Relaxed structures from a DFT study of Ni on In's site at the In core of the perfect 60° dislocation in InP (F-43m)

They can include metastable forms and reference structures, such as a clean host or a free molecule. Learned potentials proposed many of the starting structures, and made any amorphous part.

The defect in the dipole's cell (In287NiP288, charge +1, net moment 2 μB), relaxed in r2SCAN:
576
Lattice="19.6787 -20.5315 -0.9592 23.5939 20.5315 0.4259 0 0 16.707" pbc="T T T"
P 25.83 -0.454 -0.299
In 28.184 0.468 -0.3
P 23.953 -3.837 -0.058
In 19.065 -2.971 -0.061
P 16.717 -3.87 0.047
In 26.367 -2.977 -0.047
P 21.721 -7.249 0.125
P 29.086 -7.193 0.138
In 24.128 -6.398 0.093
P 31.559 -3.603 0.081
P 21.498 -17.536 0.211
In 23.956 -16.654 0.2
P 24.129 -14.089 0.224
In 26.575 -13.256 0.231
P 26.639 -10.671 0.194
In 21.781 -9.81 0.2
In 29.073 -9.804 0.22
In 16.914 -6.413 0.209
In 31.512 -6.245 0.19
P 11.437 -0.668 0.233
In 16.795 -16.678 0.275
P 16.944 -14.125 0.338
In 19.341 -13.237 0.263
P 19.381 -10.68 0.261
In 14.629 -9.861 0.391
P 14.563 -7.332 0.393
In 12.072 -3.121 0.431
In 34.138 -2.93 0.401
P 12.246 -10.713 0.532
In 9.823 -6.635 0.64
P 42.091 -0.463 0.591
In 37.397 0.463 0.646
P 34.862 -0.421 0.707
P 7.407 -7.337 0.763
P 9.805 -4.142 0.795
P 37.977 2.968 0.778
In 5.331 -2.939 0.913
In 33.453 4.101 0.888
In 35.857 7.303 0.885
Ni 31.491 0.858 1.036
P 33.432 6.596 0.991
P 5.988 -0.444 1.122
In 8.486 0.402 1.117
In 1.28 0.466 1.107
P 31.188 3.008 1.083
In 31.014 10.676 1.106
P 9.195 2.892 1.193
In 28.675 7.331 1.195
P 28.623 9.859 1.214
In 11.781 3.612 1.278
P 11.77 6.253 1.264
P 26.322 6.414 1.308
In 14.19 7.21 1.324
P 14.207 9.822 1.26
P 21.485 9.811 1.343
In 16.644 10.673 1.327
In 23.884 10.686 1.309
P 23.944 13.244 1.343
P 16.719 13.258 1.327
In 26.337 14.143 1.293
In 26.484 3.868 1.358
P 19.121 6.39 1.388
In 21.527 7.249 1.374
In 19.166 14.092 1.367
P 19.383 16.657 1.435
P 26.524 16.696 1.387
In 21.841 17.542 1.439
P 14.926 -0.539 1.516
P 16.867 2.958 1.455
P 24.135 2.958 1.481
In 19.28 3.826 1.482
In 17.289 0.409 1.641
P 22.195 -0.456 1.738
P 29.745 -0.247 1.737
In 24.568 0.427 1.741
P 20.297 -3.844 2.044
In 22.683 -2.984 2.006
P 27.731 -3.746 2.069
In 15.515 -2.999 2.122
In 30.176 -2.803 2.11
P 25.397 -7.22 2.192
In 20.498 -6.396 2.207
In 27.822 -6.338 2.208
In 20.34 -16.657 2.304
P 20.519 -14.098 2.345
In 22.936 -13.223 2.312
P 22.998 -10.656 2.29
P 30.276 -10.725 2.321
In 25.421 -9.799 2.274
P 18.116 -7.272 2.295
P 32.727 -7.17 2.304
P 17.917 -17.574 2.351
In 15.796 -13.24 2.436
In 18.191 -9.821 2.353
P 15.808 -10.7 2.473
In 13.372 -6.526 2.496
In 35.194 -6.384 2.452
P 13.244 -4.002 2.488
P 35.358 -3.801 2.501
In 11.046 -9.924 2.639
In 37.874 -3 2.563
P 11.014 -7.414 2.711
P 38.483 -0.482 2.713
In 40.958 0.434 2.684
In 33.783 0.819 2.67
In 6.269 -6.463 2.867
In 8.731 -3.237 2.901
In 36.919 3.919 2.881
P 6.331 -3.923 2.987
P 34.491 3.223 3.006
P 36.998 6.446 2.965
In 32.247 7.363 3.11
P 9.427 -0.758 3.237
P 2.423 -0.43 3.189
In 4.888 0.474 3.217
P 5.464 2.997 3.248
In 29.992 3.927 3.153
P 29.891 6.464 3.238
P 32.215 9.876 3.178
In 7.974 3.8 3.275
P 8.098 6.381 3.284
In 10.562 7.19 3.336
In 13.004 10.741 3.333
In 27.443 10.712 3.309
P 13.141 2.904 3.421
P 27.68 2.998 3.45
P 15.459 6.385 3.433
In 25.122 7.269 3.399
P 17.863 9.816 3.421
P 25.066 9.821 3.39
In 20.286 10.666 3.433
P 27.468 13.251 3.37
In 22.777 14.109 3.441
In 13.688 0.4 3.514
In 15.59 3.811 3.516
P 22.741 6.393 3.465
In 17.888 7.242 3.467
P 20.36 13.232 3.451
P 22.998 16.667 3.516
In 25.418 17.583 3.492
P 20.532 2.968 3.588
In 22.917 3.839 3.55
In 28.254 0.506 3.705
P 18.56 -0.454 3.772
P 25.888 -0.44 3.822
In 20.94 0.427 3.786
P 11.458 -0.836 3.926
P 23.959 -3.832 4.117
In 19.072 -2.971 4.114
In 26.373 -2.968 4.121
P 16.726 -3.877 4.218
P 21.725 -7.247 4.3
P 29.09 -7.187 4.314
In 24.132 -6.395 4.268
P 31.566 -3.583 4.266
P 21.501 -17.536 4.384
In 16.785 -16.681 4.443
In 23.958 -16.653 4.378
P 24.131 -14.088 4.399
In 26.577 -13.253 4.407
In 19.338 -13.238 4.438
P 19.381 -10.68 4.437
P 26.642 -10.668 4.369
In 21.782 -9.809 4.376
In 29.075 -9.799 4.394
In 16.915 -6.42 4.384
In 31.516 -6.229 4.368
P 16.942 -14.127 4.513
In 14.628 -9.854 4.575
P 14.56 -7.323 4.584
In 12.04 -3.239 4.601
In 34.147 -2.859 4.567
P 12.247 -10.708 4.714
In 9.813 -6.652 4.818
P 42.106 -0.468 4.752
P 34.742 -0.316 4.764
In 37.305 0.46 4.761
P 7.396 -7.345 4.939
P 37.971 2.953 4.947
P 9.753 -4.156 4.977
In 5.35 -2.938 5.106
In 35.856 7.308 5.073
In 33.426 4.087 5.159
P 33.438 6.589 5.189
P 6.047 -0.442 5.299
In 1.289 0.466 5.279
P 31.095 3.168 5.299
In 28.679 7.314 5.327
In 31.009 10.669 5.281
In 8.565 0.398 5.361
P 9.217 2.9 5.367
P 11.773 6.275 5.445
P 14.209 9.829 5.438
P 28.621 9.845 5.375
In 11.798 3.649 5.497
In 26.476 3.862 5.531
P 26.323 6.408 5.48
In 14.197 7.218 5.509
P 21.488 9.812 5.521
In 16.646 10.677 5.504
In 23.887 10.687 5.485
P 23.948 13.246 5.522
P 16.722 13.261 5.5
In 19.169 14.093 5.541
In 26.342 14.145 5.475
P 16.871 2.961 5.635
P 24.129 2.955 5.648
P 19.123 6.391 5.566
In 21.53 7.249 5.553
P 19.385 16.657 5.603
P 26.538 16.698 5.569
In 21.843 17.539 5.61
P 14.915 -0.536 5.684
In 19.286 3.828 5.659
In 17.283 0.413 5.814
P 22.206 -0.456 5.896
P 29.334 -0.432 5.914
In 24.586 0.425 5.864
P 20.297 -3.843 6.221
P 27.689 -3.805 6.248
In 22.683 -2.984 6.18
In 15.505 -3.013 6.276
In 30.131 -2.9 6.301
In 31.386 0.879 6.341
P 25.378 -7.244 6.369
In 20.499 -6.396 6.382
In 27.8 -6.38 6.387
P 17.916 -17.575 6.518
In 20.338 -16.66 6.476
P 20.516 -14.102 6.519
In 22.933 -13.23 6.488
P 22.991 -10.665 6.466
P 30.276 -10.717 6.498
In 18.194 -9.818 6.53
In 25.413 -9.817 6.451
P 18.118 -7.269 6.472
P 32.73 -7.161 6.48
In 15.806 -13.233 6.615
In 35.196 -6.37 6.616
P 35.371 -3.783 6.649
P 15.813 -10.695 6.651
In 13.366 -6.492 6.685
P 13.223 -3.962 6.693
In 37.887 -2.987 6.733
In 11.05 -9.911 6.819
P 38.479 -0.466 6.819
In 40.954 0.434 6.828
P 11.016 -7.401 6.89
In 6.278 -6.45 7.048
In 8.761 -3.184 7.108
In 34.023 0.693 7.05
In 36.947 3.929 7.056
P 37.014 6.454 7.144
P 6.362 -3.91 7.176
P 34.559 3.169 7.2
In 32.255 7.384 7.294
P 9.536 -0.743 7.446
P 2.435 -0.43 7.357
In 4.91 0.467 7.394
P 5.471 2.995 7.42
In 29.909 4.067 7.371
P 29.865 6.57 7.433
P 32.218 9.896 7.358
In 7.982 3.799 7.455
P 8.102 6.382 7.458
In 10.563 7.199 7.522
In 13.006 10.749 7.512
In 27.452 10.705 7.48
P 27.479 13.248 7.547
P 13.151 2.856 7.592
P 27.65 3.002 7.641
P 15.46 6.376 7.611
P 22.747 6.39 7.642
In 17.886 7.239 7.646
In 25.128 7.271 7.573
P 17.864 9.815 7.598
P 25.072 9.822 7.566
In 20.286 10.667 7.611
P 20.36 13.234 7.628
In 22.777 14.11 7.618
In 13.598 0.286 7.681
In 15.575 3.795 7.694
In 22.919 3.834 7.727
P 22.998 16.669 7.692
In 25.419 17.584 7.668
P 20.534 2.966 7.765
P 18.56 -0.451 7.942
In 28.068 0.486 7.95
P 25.756 -0.481 8.019
In 20.946 0.425 7.95
P 23.94 -3.85 8.295
In 19.061 -2.971 8.286
In 26.353 -2.995 8.3
In 24.122 -6.409 8.446
P 16.713 -3.871 8.389
P 31.577 -3.577 8.449
P 26.642 -10.674 8.546
P 21.715 -7.255 8.478
P 29.091 -7.193 8.493
In 31.517 -6.23 8.547
P 21.502 -17.537 8.556
In 16.805 -16.679 8.621
In 23.961 -16.659 8.552
P 24.132 -14.093 8.575
In 26.578 -13.26 8.584
In 19.344 -13.238 8.615
P 19.381 -10.682 8.614
In 21.78 -9.815 8.553
In 29.076 -9.804 8.575
In 16.914 -6.414 8.558
P 11.433 -0.636 8.579
P 16.951 -14.127 8.69
In 14.627 -9.848 8.749
P 14.558 -7.316 8.759
In 12.059 -3.089 8.809
In 34.198 -2.903 8.753
P 12.248 -10.707 8.89
P 42.092 -0.457 8.916
In 9.823 -6.621 8.997
P 35.025 -0.437 9.043
In 37.472 0.436 8.964
P 7.408 -7.329 9.12
P 38.003 2.956 9.123
P 9.802 -4.13 9.16
In 35.858 7.308 9.247
In 5.341 -2.935 9.284
In 33.442 4.074 9.306
In 1.287 0.464 9.445
P 31.08 3.211 9.449
P 33.442 6.579 9.361
P 6.033 -0.449 9.486
In 8.566 0.39 9.506
P 9.213 2.899 9.546
In 28.663 7.348 9.545
In 31.014 10.685 9.464
P 11.774 6.261 9.618
P 14.21 9.827 9.613
P 28.62 9.873 9.567
In 26.343 14.141 9.649
In 11.797 3.62 9.652
In 26.46 3.871 9.726
P 19.127 6.391 9.742
P 26.317 6.416 9.665
In 14.193 7.214 9.682
In 21.534 7.248 9.729
P 21.49 9.811 9.698
In 16.645 10.682 9.677
In 23.89 10.686 9.663
P 23.948 13.245 9.699
P 16.718 13.27 9.671
In 19.166 14.1 9.716
P 26.533 16.694 9.745
P 16.876 2.961 9.811
P 24.118 2.955 9.836
In 19.288 3.827 9.838
P 19.384 16.666 9.778
In 21.844 17.548 9.786
P 14.944 -0.541 9.859
In 17.295 0.415 9.998
P 22.171 -0.464 10.087
P 29.315 -0.426 10.077
In 24.538 0.423 10.081
In 31.422 0.853 10.301
P 20.286 -3.847 10.395
P 27.681 -3.809 10.426
In 22.671 -2.99 10.357
P 25.375 -7.247 10.546
In 15.511 -3.005 10.466
In 30.119 -2.896 10.47
P 22.991 -10.666 10.643
In 25.413 -9.82 10.627
P 18.113 -7.271 10.648
In 20.493 -6.398 10.559
In 27.798 -6.384 10.564
P 17.934 -17.574 10.698
In 20.35 -16.659 10.653
P 20.521 -14.101 10.697
In 22.937 -13.231 10.664
P 30.276 -10.728 10.675
In 18.192 -9.819 10.706
P 32.728 -7.169 10.659
In 15.807 -13.235 10.787
P 15.812 -10.697 10.824
In 35.197 -6.391 10.805
In 13.365 -6.482 10.86
P 13.229 -3.959 10.867
P 35.378 -3.812 10.857
In 37.892 -2.996 10.917
In 11.05 -9.907 10.994
In 40.993 0.432 11.031
P 11.017 -7.398 11.066
P 38.541 -0.487 11.058
In 34.021 0.678 11.138
In 6.279 -6.44 11.225
In 36.947 3.922 11.221
In 8.767 -3.173 11.276
P 37.015 6.448 11.316
P 6.367 -3.904 11.351
P 34.56 3.154 11.358
P 2.416 -0.427 11.537
In 32.258 7.376 11.466
P 32.22 9.89 11.534
P 9.525 -0.731 11.63
In 4.895 0.462 11.568
P 5.465 2.99 11.6
In 7.978 3.792 11.631
In 29.924 4.035 11.574
P 8.1 6.376 11.637
P 29.874 6.548 11.619
In 10.565 7.186 11.693
P 25.071 9.824 11.747
In 13.003 10.74 11.687
In 27.447 10.719 11.67
P 27.479 13.259 11.728
In 13.567 0.271 11.822
P 13.145 2.848 11.759
P 27.652 3.004 11.824
P 15.458 6.372 11.784
P 22.745 6.392 11.824
In 17.883 7.239 11.819
In 25.125 7.272 11.761
P 17.862 9.816 11.771
In 20.284 10.669 11.785
P 20.357 13.238 11.803
In 22.775 14.114 11.793
In 25.416 17.586 11.844
P 20.537 2.968 11.949
In 15.567 3.788 11.865
In 22.922 3.837 11.92
P 22.993 16.674 11.869
P 18.562 -0.452 12.133
In 28.105 0.499 12.147
P 25.781 -0.469 12.203
In 20.942 0.426 12.15
P 23.938 -3.847 12.471
In 19.065 -2.971 12.467
In 26.35 -2.989 12.479
In 24.121 -6.407 12.622
P 16.72 -3.874 12.573
P 31.565 -3.584 12.619
P 21.5 -17.536 12.74
In 23.958 -16.656 12.729
P 26.64 -10.675 12.723
In 21.779 -9.814 12.729
P 21.714 -7.254 12.654
P 29.088 -7.198 12.669
In 16.914 -6.415 12.737
In 31.513 -6.236 12.723
In 16.81 -16.682 12.793
P 24.13 -14.091 12.753
In 26.577 -13.259 12.759
In 19.344 -13.238 12.791
P 19.38 -10.681 12.79
In 29.075 -9.809 12.75
P 11.418 -0.633 12.769
P 16.951 -14.128 12.864
In 14.627 -9.852 12.922
P 14.559 -7.322 12.93
In 34.172 -2.904 12.935
In 12.063 -3.086 12.975
P 12.247 -10.712 13.063
P 42.097 -0.463 13.124
In 37.425 0.44 13.143
In 9.824 -6.616 13.172
P 34.94 -0.413 13.207
P 7.409 -7.327 13.293
P 9.804 -4.126 13.332
P 38.006 2.952 13.291
In 35.856 7.303 13.416
In 5.343 -2.935 13.458
In 33.442 4.053 13.462
P 33.444 6.563 13.531
In 1.281 0.466 13.632
P 31.104 3.146 13.635
In 31.013 10.689 13.633
P 6.022 -0.447 13.667
In 8.558 0.385 13.689
P 9.207 2.895 13.728
In 28.669 7.338 13.722
P 28.623 9.865 13.746
In 11.792 3.61 13.818
P 11.773 6.253 13.794
P 26.322 6.411 13.847
P 14.209 9.82 13.789
In 23.885 10.69 13.84
In 26.34 14.146 13.828
In 26.49 3.865 13.929
P 19.121 6.391 13.918
In 14.19 7.208 13.855
In 21.527 7.25 13.907
P 21.486 9.813 13.873
In 16.645 10.671 13.856
P 23.945 13.249 13.874
P 16.721 13.256 13.856
In 19.166 14.094 13.897
P 26.533 16.698 13.922
P 14.927 -0.548 14.033
P 16.867 2.958 13.986
P 24.14 2.958 14.023
In 19.279 3.827 14.014
P 19.382 16.66 13.966
In 21.839 17.544 13.966
In 17.276 0.409 14.174
P 22.202 -0.453 14.275
P 29.323 -0.426 14.274
In 24.579 0.43 14.275
In 22.679 -2.983 14.538
P 20.293 -3.842 14.576
P 27.682 -3.807 14.6
In 15.511 -3.003 14.643
In 30.12 -2.893 14.644
P 25.374 -7.245 14.722
In 20.498 -6.394 14.738
In 27.796 -6.382 14.738
In 20.339 -16.661 14.835
In 22.933 -13.231 14.842
P 22.989 -10.666 14.82
In 25.411 -9.819 14.804
P 18.116 -7.267 14.827
P 32.728 -7.174 14.833
In 31.351 0.897 14.816
P 17.916 -17.573 14.883
P 20.516 -14.102 14.876
P 30.275 -10.728 14.854
In 18.195 -9.815 14.883
In 15.812 -13.233 14.962
P 15.815 -10.696 14.998
In 13.367 -6.493 15.03
In 35.196 -6.391 14.982
P 13.233 -3.973 15.031
P 35.37 -3.808 15.034
In 37.882 -2.996 15.101
In 11.052 -9.911 15.166
P 11.018 -7.402 15.239
In 40.959 0.434 15.218
P 38.483 -0.475 15.25
In 34.052 0.707 15.336
In 6.28 -6.447 15.401
In 8.769 -3.181 15.448
In 36.972 3.935 15.386
P 6.369 -3.909 15.524
P 34.587 3.173 15.519
P 37.018 6.457 15.489
In 32.257 7.391 15.622
P 2.407 -0.428 15.718
In 4.87 0.471 15.733
P 32.22 9.899 15.703
P 9.543 -0.74 15.826
P 5.461 2.994 15.777
In 7.972 3.801 15.803
In 29.986 4.034 15.764
P 8.098 6.382 15.815
P 29.883 6.543 15.799
In 27.448 10.714 15.845
P 13.141 2.847 15.936
In 10.564 7.186 15.867
In 25.124 7.276 15.935
P 25.069 9.827 15.921
In 13.004 10.738 15.861
P 27.479 13.255 15.903
In 13.581 0.28 16.007
P 27.707 2.983 16.01
In 15.566 3.788 16.041
P 15.455 6.37 15.961
P 22.744 6.393 15.997
In 17.88 7.235 15.997
P 17.861 9.811 15.951
In 20.282 10.665 15.963
P 20.356 13.232 15.982
In 22.772 14.11 15.971
P 22.989 16.668 16.047
In 25.408 17.585 16.018
P 20.532 2.968 16.121
In 22.917 3.838 16.092
P 18.561 -0.452 16.302
In 20.943 0.428 16.323
